Relaxed structures from a DFT study of B on Si's site at the Frank partial of vacancy type in Si (Fd-3m)

They can include metastable forms and reference structures, such as a clean host or a free molecule. Learned potentials proposed many of the starting structures, and made any amorphous part.

The defect in the dipole's cell (BSi615, charge -1), relaxed in r2SCAN:
616
Lattice="21.269 -20.057 -2.2998 19.0102 20.057 1.6686 0 0 15.3992" pbc="T T T"
Si 31.859 -7.042 -0.557
Si 34.039 -6.043 -0.589
Si 34.047 -3.647 -0.614
Si 29.579 -3.118 -0.612
Si 36.283 -2.788 -0.623
Si 23 -13.38 -0.361
Si 23.03 -11.027 -0.365
Si 29.715 -10.585 -0.447
Si 25.258 -10.151 -0.395
Si 25.289 -7.791 -0.394
Si 20.736 -7.291 -0.355
Si 27.477 -6.779 -0.435
Si 27.502 -4.4 -0.419
Si 22.928 -4.202 -0.357
Si 18.598 -1.132 -0.359
Si 18.441 -17.278 -0.34
Si 20.715 -16.523 -0.347
Si 20.744 -14.172 -0.341
Si 16.184 -13.324 -0.303
Si 16.2 -10.961 -0.295
Si 18.481 -10.339 -0.329
Si 18.498 -8.02 -0.335
Si 14.016 -6.886 -0.293
Si 20.731 -4.983 -0.349
Si 14.037 -4.551 -0.328
Si 16.343 -4.169 -0.341
Si 22.752 -1.925 -0.269
Si 11.752 -9.73 -0.196
Si 11.727 -7.339 -0.164
Si 24.833 -1.041 -0.187
Si 7.361 -6.061 -0.085
Si 7.395 -3.64 -0.043
Si 9.664 -2.889 -0.047
Si 2.823 -0.382 0.042
Si 7.317 0.44 0.13
Si 24.72 1.229 0.112
Si 27.026 1.391 0.067
Si 9.553 -0.347 0.242
Si 30.724 0.366 1.082
Si 32.96 -0.423 1.19
Si 30.726 -3.872 1.318
Si 32.911 -2.86 1.307
Si 13.179 -1.367 1.278
Si 39.706 -0.381 1.303
Si 37.458 0.394 1.278
Si 30.718 -6.305 1.369
Si 15.457 -1.138 1.435
Si 30.616 2.9 1.369
Si 32.884 3.65 1.364
Si 32.92 6.069 1.406
Si 26.373 -13.249 1.537
Si 26.399 -10.871 1.525
Si 28.578 -9.866 1.485
Si 28.612 -7.474 1.479
Si 24.123 -7.13 1.539
Si 26.305 -3.846 1.529
Si 15.44 1.127 1.53
Si 28.533 7.32 1.486
Si 28.514 9.715 1.517
Si 21.865 -17.287 1.575
Si 24.123 -16.486 1.568
Si 17.32 -14.126 1.613
Si 24.145 -14.122 1.561
Si 19.597 -13.422 1.588
Si 19.625 -11.082 1.59
Si 21.878 -10.311 1.564
Si 15.11 -10.095 1.638
Si 21.897 -7.979 1.564
Si 15.112 -7.748 1.626
Si 17.402 -7.231 1.592
Si 17.432 -4.93 1.582
Si 24.12 -4.804 1.555
Si 19.651 -4.196 1.578
Si 12.967 -3.656 1.595
Si 19.638 -1.883 1.572
Si 21.772 -1.07 1.636
Si 17.549 1.946 1.607
Si 26.197 4.531 1.646
Si 26.239 6.866 1.612
Si 21.805 10.343 1.65
Si 24.084 10.971 1.615
Si 24.097 13.334 1.624
Si 12.836 -10.653 1.71
Si 26.058 -1.565 1.715
Si 21.959 1.246 1.695
Si 23.937 3.902 1.676
Si 17.369 4.225 1.681
Si 12.779 4.423 1.74
Si 19.573 4.993 1.673
Si 19.554 7.3 1.678
Si 14.996 7.807 1.715
Si 21.794 8.024 1.656
Si 15.026 10.167 1.715
Si 17.255 11.039 1.686
Si 17.283 13.392 1.681
Si 19.54 14.181 1.661
Si 19.567 16.533 1.667
Si 21.841 17.289 1.66
Si 8.415 -7.009 1.822
Si 10.658 -6.377 1.785
Si 10.664 -3.956 1.835
B 23.836 1.913 1.772
Si 12.805 6.802 1.754
Si 10.566 10.609 1.768
Si 3.98 -3.556 1.91
Si 6.251 -2.805 1.899
Si 3.999 2.802 1.943
Si 10.696 3.151 1.933
Si 6.234 3.665 1.935
Si 6.243 6.061 1.909
Si 8.421 7.065 1.877
Si 6.2 -0.39 2.029
Si 27.672 0.143 2.025
Si 3.963 0.407 1.979
Si 10.571 0.683 2.225
Si 29.704 -0.656 2.952
Si 12.611 -0.116 3.146
Si 34.081 0.403 3.141
Si 34.046 -3.647 3.235
Si 29.584 -3.123 3.238
Si 36.283 -2.788 3.227
Si 36.318 -0.394 3.191
Si 31.859 -7.041 3.293
Si 34.039 -6.043 3.261
Si 34.03 2.818 3.271
Si 36.301 3.567 3.26
Si 29.611 3.957 3.336
Si 31.863 7.014 3.346
Si 29.715 -10.585 3.403
Si 27.477 -6.777 3.417
Si 27.502 -4.398 3.43
Si 16.457 -1.899 3.379
Si 29.619 6.377 3.384
Si 18.442 -17.278 3.51
Si 20.715 -16.523 3.503
Si 20.744 -14.172 3.508
Si 23 -13.379 3.489
Si 16.184 -13.324 3.546
Si 23.03 -11.026 3.485
Si 18.481 -10.339 3.52
Si 25.258 -10.15 3.456
Si 18.498 -8.02 3.513
Si 25.289 -7.79 3.456
Si 20.735 -7.291 3.492
Si 20.73 -4.985 3.497
Si 14.038 -4.548 3.521
Si 16.344 -4.168 3.505
Si 22.926 -4.204 3.488
Si 22.752 -1.927 3.548
Si 18.598 -1.133 3.483
Si 18.591 1.166 3.516
Si 24.699 1.231 3.485
Si 14.232 1.584 3.451
Si 22.895 4.903 3.542
Si 25.174 7.758 3.541
Si 25.172 10.103 3.531
Si 27.445 10.658 3.458
Si 16.2 -10.961 3.554
Si 14.019 -6.883 3.556
Si 24.835 -1.043 3.611
Si 20.745 1.923 3.554
Si 27.306 3.666 3.559
Si 13.98 3.869 3.64
Si 20.664 4.228 3.597
Si 16.17 4.818 3.615
Si 16.164 7.145 3.632
Si 22.898 7.209 3.559
Si 18.392 7.989 3.605
Si 18.407 10.322 3.605
Si 13.885 10.888 3.645
Si 20.662 11.088 3.579
Si 13.91 13.266 3.633
Si 20.686 13.429 3.582
Si 16.138 14.136 3.61
Si 22.963 14.136 3.557
Si 16.158 16.5 3.602
Si 18.417 17.298 3.595
Si 11.759 -9.722 3.653
Si 11.73 -7.333 3.685
Si 11.669 7.498 3.692
Si 11.704 9.89 3.686
Si 7.361 -6.061 3.764
Si 7.395 -3.641 3.806
Si 9.664 -2.889 3.802
Si 26.996 1.393 3.849
Si 9.562 6.331 3.801
Si 2.824 -0.383 3.892
Si 0.576 0.392 3.867
Si 7.369 2.878 3.863
Si 9.551 3.898 3.852
Si 7.317 0.44 3.98
Si 9.554 -0.347 4.093
Si 30.727 0.368 4.928
Si 32.963 -0.422 5.041
Si 13.182 -1.366 5.127
Si 37.459 0.394 5.128
Si 30.719 -6.306 5.22
Si 30.727 -3.873 5.169
Si 32.911 -2.86 5.157
Si 39.706 -0.382 5.153
Si 30.616 2.902 5.218
Si 32.885 3.651 5.213
Si 28.578 -9.866 5.335
Si 28.612 -7.475 5.329
Si 15.46 -1.137 5.283
Si 32.92 6.07 5.254
Si 28.551 7.34 5.333
Si 21.865 -17.287 5.425
Si 24.123 -16.486 5.418
Si 24.145 -14.122 5.41
Si 19.597 -13.421 5.438
Si 26.372 -13.249 5.387
Si 19.625 -11.081 5.44
Si 26.399 -10.871 5.375
Si 21.878 -10.309 5.414
Si 21.897 -7.976 5.412
Si 17.397 -7.241 5.441
Si 24.123 -7.125 5.388
Si 17.42 -4.942 5.432
Si 24.118 -4.797 5.402
Si 19.637 -4.221 5.426
Si 26.294 -3.821 5.368
Si 12.969 -3.654 5.444
Si 19.611 -1.915 5.418
Si 15.457 1.129 5.372
Si 17.572 1.946 5.439
Si 28.522 9.729 5.366
Si 17.32 -14.125 5.462
Si 15.109 -10.097 5.488
Si 15.107 -7.752 5.476
Si 26.033 -1.531 5.542
Si 21.752 -1.139 5.473
Si 21.708 1.163 5.526
Si 23.864 1.893 5.538
Si 17.366 4.223 5.529
Si 23.935 4.168 5.502
Si 26.24 4.557 5.488
Si 19.565 4.998 5.518
Si 26.262 6.89 5.461
Si 19.554 7.304 5.525
Si 21.799 8.009 5.49
Si 21.807 10.333 5.493
Si 17.256 11.039 5.535
Si 24.084 10.969 5.463
Si 24.097 13.333 5.473
Si 17.283 13.392 5.531
Si 19.54 14.181 5.511
Si 19.568 16.533 5.518
Si 21.841 17.289 5.51
Si 12.836 -10.652 5.56
Si 10.66 -6.374 5.635
Si 12.779 4.423 5.589
Si 12.805 6.802 5.604
Si 14.997 7.807 5.564
Si 15.026 10.167 5.565
Si 10.566 10.609 5.618
Si 8.416 -7.005 5.673
Si 10.665 -3.954 5.685
Si 6.251 -2.805 5.749
Si 8.421 7.065 5.728
Si 3.981 -3.557 5.759
Si 27.646 0.167 5.842
Si 3.963 0.407 5.829
Si 3.999 2.802 5.793
Si 10.696 3.151 5.783
Si 6.234 3.665 5.785
Si 6.243 6.061 5.76
Si 6.2 -0.39 5.879
Si 10.574 0.683 6.075
Si 29.686 -0.648 6.782
Si 36.319 -0.394 7.041
Si 12.617 -0.112 6.994
Si 34.082 0.404 6.991
Si 31.859 -7.042 7.143
Si 34.039 -6.043 7.111
Si 34.046 -3.647 7.085
Si 29.577 -3.117 7.083
Si 36.283 -2.788 7.077
Si 34.03 2.818 7.121
Si 36.301 3.567 7.11
Si 16.455 -1.899 7.23
Si 29.615 3.967 7.184
Si 29.622 6.386 7.234
Si 31.866 7.016 7.197
Si 23 -13.379 7.338
Si 23.03 -11.025 7.334
Si 29.714 -10.584 7.254
Si 25.257 -10.148 7.305
Si 25.288 -7.787 7.305
Si 20.736 -7.293 7.343
Si 27.473 -6.769 7.261
Si 20.728 -4.986 7.349
Si 27.493 -4.386 7.271
Si 22.926 -4.205 7.339
Si 18.597 -1.134 7.334
Si 14.243 1.585 7.293
Si 27.447 10.662 7.309
Si 18.442 -17.277 7.36
Si 20.715 -16.523 7.352
Si 20.744 -14.171 7.358
Si 16.185 -13.324 7.396
Si 16.2 -10.962 7.405
Si 18.481 -10.34 7.37
Si 18.497 -8.021 7.364
Si 14.019 -6.883 7.406
Si 14.037 -4.548 7.371
Si 16.342 -4.169 7.356
Si 22.745 -1.926 7.409
Si 18.555 1.166 7.383
Si 20.698 1.933 7.448
Si 27.31 3.674 7.42
Si 20.653 4.238 7.444
Si 22.874 4.946 7.433
Si 22.89 7.244 7.425
Si 25.178 7.763 7.391
Si 25.174 10.107 7.381
Si 20.665 11.083 7.425
Si 20.688 13.425 7.429
Si 22.963 14.135 7.406
Si 18.418 17.296 7.446
Si 11.76 -9.721 7.503
Si 11.73 -7.332 7.535
Si 24.851 -1.101 7.483
Si 24.821 1.165 7.541
Si 13.98 3.868 7.489
Si 16.17 4.816 7.464
Si 16.165 7.144 7.48
Si 11.67 7.498 7.542
Si 18.392 7.99 7.455
Si 11.704 9.889 7.536
Si 18.407 10.322 7.455
Si 13.885 10.888 7.496
Si 13.91 13.266 7.483
Si 16.139 14.135 7.46
Si 16.158 16.499 7.452
Si 7.362 -6.06 7.614
Si 7.396 -3.64 7.656
Si 9.665 -2.888 7.652
Si 2.823 -0.383 7.742
Si 0.576 0.392 7.717
Si 27.097 1.387 7.734
Si 7.37 2.878 7.713
Si 9.551 3.898 7.702
Si 9.562 6.331 7.652
Si 7.318 0.44 7.83
Si 9.555 -0.347 7.942
Si 30.72 0.365 8.772
Si 32.958 -0.422 8.887
Si 30.723 -3.87 9.016
Si 32.909 -2.859 9.005
Si 13.182 -1.364 8.978
Si 39.705 -0.382 9.003
Si 37.458 0.394 8.979
Si 30.717 -6.303 9.067
Si 15.46 -1.137 9.136
Si 30.614 2.903 9.068
Si 32.884 3.651 9.063
Si 32.92 6.07 9.105
Si 26.372 -13.247 9.236
Si 26.398 -10.869 9.225
Si 28.575 -9.86 9.183
Si 28.607 -7.465 9.177
Si 24.123 -7.126 9.239
Si 26.304 -3.841 9.23
Si 15.441 1.129 9.231
Si 28.553 7.344 9.185
Si 28.523 9.732 9.216
Si 21.865 -17.286 9.274
Si 24.124 -16.486 9.268
Si 17.32 -14.125 9.313
Si 24.145 -14.121 9.26
Si 19.597 -13.421 9.288
Si 19.624 -11.082 9.29
Si 21.878 -10.31 9.264
Si 15.108 -10.098 9.338
Si 21.897 -7.977 9.264
Si 15.107 -7.753 9.326
Si 17.396 -7.241 9.292
Si 17.418 -4.943 9.282
Si 24.118 -4.798 9.255
Si 19.635 -4.222 9.278
Si 12.968 -3.653 9.294
Si 19.605 -1.917 9.271
Si 21.746 -1.145 9.335
Si 17.55 1.948 9.308
Si 26.247 4.563 9.347
Si 26.263 6.897 9.313
Si 21.804 10.346 9.349
Si 24.085 10.971 9.315
Si 24.098 13.334 9.323
Si 12.835 -10.653 9.41
Si 26.053 -1.556 9.416
Si 21.703 1.155 9.387
Si 17.362 4.226 9.381
Si 23.942 4.181 9.365
Si 12.78 4.421 9.44
Si 19.563 5.001 9.373
Si 19.552 7.307 9.377
Si 14.998 7.805 9.414
Si 21.793 8.027 9.356
Si 15.027 10.165 9.415
Si 17.257 11.039 9.386
Si 17.284 13.391 9.381
Si 19.542 14.176 9.361
Si 19.569 16.529 9.367
Si 21.841 17.288 9.36
Si 8.416 -7.005 9.523
Si 10.659 -6.374 9.486
Si 10.665 -3.954 9.535
Si 23.848 1.911 9.483
Si 12.806 6.8 9.454
Si 10.566 10.609 9.468
Si 3.981 -3.557 9.61
Si 6.251 -2.806 9.599
Si 3.999 2.802 9.643
Si 10.697 3.15 9.633
Si 6.234 3.665 9.635
Si 6.243 6.061 9.61
Si 8.421 7.066 9.578
Si 6.201 -0.39 9.728
Si 27.669 0.144 9.724
Si 3.963 0.407 9.678
Si 10.574 0.682 9.926
Si 29.706 -0.658 10.645
Si 12.615 -0.114 10.848
Si 34.075 0.403 10.841
Si 34.045 -3.647 10.934
Si 29.583 -3.123 10.938
Si 36.282 -2.788 10.926
Si 36.315 -0.394 10.891
Si 31.858 -7.04 10.992
Si 34.038 -6.043 10.96
Si 34.029 2.818 10.971
Si 36.301 3.567 10.96
Si 29.614 3.966 11.035
Si 31.866 7.015 11.047
Si 29.714 -10.583 11.1
Si 27.475 -6.77 11.12
Si 27.496 -4.388 11.139
Si 16.455 -1.899 11.083
Si 29.622 6.385 11.085
Si 18.441 -17.277 11.209
Si 20.715 -16.523 11.202
Si 20.744 -14.171 11.208
Si 23 -13.379 11.188
Si 16.184 -13.325 11.246
Si 23.03 -11.025 11.185
Si 18.481 -10.34 11.221
Si 25.258 -10.148 11.155
Si 18.497 -8.021 11.214
Si 25.289 -7.787 11.157
Si 20.736 -7.293 11.194
Si 20.728 -4.986 11.2
Si 14.037 -4.548 11.221
Si 16.342 -4.169 11.207
Si 22.926 -4.204 11.192
Si 18.597 -1.134 11.189
Si 18.555 1.166 11.24
Si 14.24 1.584 11.157
Si 25.177 7.763 11.246
Si 25.174 10.107 11.232
Si 27.447 10.662 11.16
Si 16.199 -10.962 11.255
Si 14.018 -6.883 11.256
Si 22.744 -1.926 11.269
Si 24.849 -1.1 11.34
Si 20.699 1.933 11.31
Si 27.31 3.674 11.278
Si 13.98 3.868 11.341
Si 20.654 4.238 11.295
Si 16.17 4.816 11.318
Si 22.874 4.947 11.297
Si 16.165 7.144 11.333
Si 22.89 7.245 11.282
Si 18.392 7.989 11.309
Si 18.407 10.322 11.307
Si 13.885 10.888 11.345
Si 20.665 11.083 11.285
Si 13.91 13.266 11.333
Si 20.688 13.425 11.284
Si 16.139 14.135 11.309
Si 22.963 14.135 11.257
Si 16.158 16.499 11.301
Si 18.418 17.296 11.294
Si 11.759 -9.723 11.354
Si 11.73 -7.334 11.385
Si 11.67 7.498 11.391
Si 11.704 9.889 11.386
Si 7.361 -6.061 11.465
Si 7.396 -3.641 11.507
Si 9.665 -2.889 11.502
Si 24.818 1.164 11.468
Si 9.562 6.33 11.501
Si 2.824 -0.383 11.591
Si 0.576 0.392 11.567
Si 27.098 1.387 11.596
Si 7.37 2.878 11.563
Si 9.551 3.897 11.551
Si 7.317 0.44 11.679
Si 9.553 -0.347 11.792
Si 30.72 0.365 12.632
Si 32.957 -0.424 12.742
Si 13.182 -1.367 12.829
Si 37.457 0.394 12.827
Si 30.718 -6.305 12.92
Si 30.726 -3.872 12.871
Si 32.91 -2.861 12.857
Si 39.705 -0.381 12.852
Si 30.615 2.901 12.918
Si 32.884 3.65 12.913
Si 28.578 -9.867 13.033
Si 28.612 -7.476 13.028
Si 15.46 -1.137 12.987
Si 32.919 6.069 12.956
Si 28.55 7.339 13.036
Si 21.865 -17.287 13.124
Si 24.123 -16.486 13.118
Si 24.145 -14.122 13.11
Si 19.597 -13.421 13.138
Si 26.373 -13.249 13.086
Si 19.625 -11.081 13.14
Si 26.399 -10.871 13.074
Si 21.878 -10.309 13.114
Si 21.897 -7.976 13.114
Si 17.396 -7.241 13.142
Si 24.123 -7.125 13.089
Si 17.419 -4.943 13.133
Si 24.119 -4.797 13.108
Si 19.637 -4.22 13.129
Si 26.297 -3.825 13.092
Si 12.968 -3.656 13.145
Si 19.611 -1.914 13.124
Si 15.455 1.128 13.089
Si 28.522 9.728 13.067
Si 17.32 -14.125 13.163
Si 15.107 -10.099 13.188
Si 15.106 -7.754 13.176
Si 21.751 -1.137 13.197
Si 17.569 1.945 13.175
Si 17.366 4.223 13.233
Si 23.935 4.166 13.229
Si 26.24 4.558 13.206
Si 19.566 4.997 13.228
Si 26.261 6.891 13.165
Si 19.554 7.302 13.229
Si 21.799 8.008 13.223
Si 21.807 10.332 13.207
Si 17.256 11.039 13.236
Si 24.084 10.97 13.166
Si 24.097 13.333 13.174
Si 17.283 13.392 13.231
Si 19.54 14.181 13.211
Si 19.568 16.533 13.217
Si 21.841 17.289 13.21
Si 12.833 -10.656 13.26
Si 10.658 -6.376 13.336
Si 26.029 -1.537 13.29
Si 21.711 1.165 13.252
Si 12.779 4.423 13.29
Si 12.805 6.802 13.304
Si 14.997 7.806 13.265
Si 15.026 10.167 13.264
Si 10.566 10.61 13.316
Si 8.415 -7.009 13.373
Si 10.665 -3.955 13.385
Si 6.251 -2.805 13.448
Si 23.864 1.896 13.425
Si 8.421 7.066 13.426
Si 3.981 -3.556 13.459
Si 3.963 0.407 13.528
Si 3.999 2.802 13.493
Si 10.696 3.15 13.483
Si 6.234 3.665 13.484
Si 6.243 6.061 13.458
Si 6.2 -0.39 13.578
Si 27.64 0.162 13.598
Si 10.571 0.682 13.774
Si 29.686 -0.646 14.502
Si 36.318 -0.394 14.74
Si 12.61 -0.116 14.695
Si 34.08 0.403 14.691
Si 34.03 2.818 14.821
Si 36.301 3.567 14.81
Si 16.457 -1.899 14.933
Si 29.611 3.956 14.884
Si 29.618 6.375 14.935
Si 31.861 7.011 14.898
Si 14.231 1.584 15
Si 27.445 10.658 15.011
Si 18.592 1.166 15.106
Si 27.308 3.667 15.135
Si 20.667 4.226 15.142
Si 22.898 7.205 15.147
Si 25.173 7.759 15.096
Si 25.172 10.104 15.082
Si 20.662 11.089 15.13
Si 20.686 13.429 15.131
Si 22.963 14.136 15.107
Si 18.417 17.298 15.144
Si 20.746 1.921 15.206
Si 13.98 3.869 15.19
Si 16.17 4.817 15.167
Si 22.9 4.897 15.195
Si 16.164 7.145 15.182
Si 11.669 7.499 15.241
Si 18.392 7.989 15.158
Si 11.703 9.89 15.235
Si 18.407 10.321 15.156
Si 13.884 10.889 15.195
Si 13.909 13.266 15.182
Si 16.138 14.136 15.159
Si 16.158 16.5 15.151
Si 9.561 6.331 15.35
Si 0.576 0.392 15.416
Si 7.369 2.878 15.413
Si 9.55 3.898 15.401
